Calculated properties

According to RPBE//rev-vdW-DF2, the reaction CCCCC* → CCCC* + C* on Al/Ni-terminated NiAl(110) (remark: not checked against measurements) has a ΔE<sub>rxn</sub> (species adsorbed separately) of 0.58 eV.

At the rev-vdW-DF2 level, the reaction CH3C(C)CHC(CH2)CH2* + O* → CH3C(C)CC(CH2)CH2* + OH* on Ru(10-15) (remark: not checked against measurements) shows a ΔE<sub>rxn</sub> (species adsorbed separately) of 0.45 eV.

At the optB88-vdW//rev-vdW-DF2 level, the reaction MoCp(NO)* → Mo(NO)* + (Cp)* on Mo(110) (remark: this method puts whole depositions too far uphill; a ligand is bound by another atom than usual) shows a ΔE<sub>rxn</sub> (species adsorbed separately) of 0.20 eV.

According to RPBE//rev-vdW-DF2, the elementary step CCO* + * → C2* + O* on Ni(111) (remark: not checked against measurements) has a ΔE<sub>rxn</sub> (species adsorbed separately) of 1.00 eV.

According to ωB97M-V//r2SCAN+rVV10, the reaction O-H* + BuCHCH2 → O-(BuCHCH2·H)* (BuCHCH2 = 1-hexene) on amorphous SiO2 with 4.1 OH per nm² (1.45 nm² cell) (remark: not checked against measurements; one patch of a glass that a learned potential made; the slab has a lower form) has a ΔE<sub>rxn</sub> (separated reactants → adsorbed products, surface annealed) of -1.20 eV.

At the RPBE//r2SCAN+rVV10 level, the reaction Ta(NMe2)5 → Ta(NMe2)4* + NMe2* (Ta(NMe2)5 = pentakis(dimethylamido)tantalum) on clean (111) surface of copper (0.88 nm² periodic slab model) (remark: not checked against measurements) shows a reaction energy to the adsorbed products, relative to the separated reactants of 2.30 eV.

At the RPBE//rev-vdW-DF2 level, the surface reaction RhH(ads) + H(ads) → Rh(ads) + H<sub>2</sub>(ads) on Rh(111) (remark: this method puts whole depositions too far uphill) shows a ΔE<sub>rxn</sub> (species adsorbed separately) of 0.61 eV.

At the rev-vdW-DF2 level, the reaction Ta(N(CH3)2)3* → Ta(N(CH3)2)2* + N(CH3)2* on Si-terminated TaSi2(10-12) (remark: this method puts whole depositions too far uphill) shows a ΔE<sub>rxn</sub> (species adsorbed separately) of -0.36 eV.

At the HSE06-D3(BJ)//r2SCAN+rVV10 level, the etch step (*N)3SiF + HF(g) + H2O(g) → (*N)2SiF2 + *NH + H2O(g) (HF breaking the Si-N back bond, with H2O as the proton's relay) on a-Si<sub>3</sub>N<sub>4</sub> surface at coverages of 4.3 nm⁻² for NH<sub>2</sub> and 4.3 nm⁻² for NH (reacting Si: initial d(Si-F) = 1.61 Å, d(Si-N) = 1.74, 1.74, 1.75 Å, 1.74 Å bond broken, 1.16 nm² supercell) (remark: not checked against measurements; its edge-sharing tetrahedra may be unusually reactive; one patch of a glass that a learned potential made; one site of one small amorphous model; the surface is metastable, as it has a lower form) shows a ΔE<sub>rxn</sub> with reactants and products at infinite separation of -1.06 eV, a final-state energy relative to the separated reactants (products still adsorbed) of -1.71 eV and a desorption energy of the gas-phase product of 0.65 eV.

According to r2SCAN+rVV10, the reaction Hf(NMe2)4 → HfC8H24N4(H)* (in which the surface's O-H bond parts, with what it took from the surface in brackets; Hf(NMe2)4 = tetrakis(dimethylamido)hafnium) at a full inhibitor layer of methoxytrimethylsilane (bound by SiMe3(OMe) + H* → SiC3H9* + CH4O; 2.5 per nm²) on amorphous HfO<sub>2</sub> surface bearing 6.7 OH groups per nm² (1.19 nm² periodic slab model) (remark: not checked against measurements; a product has no bond to the surface, and might desorb; one patch of a glass that a learned potential made) has a reaction energy to the adsorbed products, relative to the separated reactants of -0.79 eV.

According to r2SCAN+rVV10//rev-vdW-DF2, the reaction Ti(N(CH3)2)2(NH)Cl* → Ti(N(CH3)2)2(HCl)N* on N/Ti-terminated TiN(100) (remark: this method puts whole depositions too far uphill) has a ΔE<sub>rxn</sub> (species adsorbed separately) of 5.54 eV.

At the rev-vdW-DF2//r2SCAN+rVV10 level, the reaction Mo(MeCp)(CO)2(NO) → O* + C8H7MoNO2* (Mo(MeCp)(CO)2(NO) = dicarbonyl(methylcyclopentadienyl)(nitrosyl)molybdenum) on bare C54 TiSi<sub>2</sub>(001) surface (1.57 nm² periodic slab model) (remark: not checked against measurements; other bonds change too; the slab has a lower form) shows a ΔE<sub>rxn</sub> (separated reactants → adsorbed products, surface annealed) of -6.78 eV.